Computed values

Hf2AgIn (P4/mmm) / PBEsol / mean atomic volume: 19.7 Å3/atom
ZrWCoSi2 (I-4m2) / HSE06 (remark: doubtful) / mean atomic volume: 15.3 Å3/atom
Mg3Te2S (Cc) / LDA / mean atomic volume: 28.5 Å3/atom
ordered MgMnSi0.75Ge0.25 (I4mm), under uniaxial strain of +1% in the [110] direction / PET-OMat-S (machine-learned potential) (remark: not the ground state) / mean atomic volume: 15.8 Å3/atom